1. interstitial H near the a-HfO2/a-InGaZn4O7 interface, within amorphous HfO2, 2.7 Å off interface 1, attached to 1 O in charge state q = +1, to 1 Ga and 1 Zn in charge state q = -1: TASK (remark: one site in one model; one charge is only metastable; its depth differs with its charge; the same calculation in HSE06 missed its lab check) transition level above valence band of amorphous InGaZn4O7 (+1/-1) 2.71 eV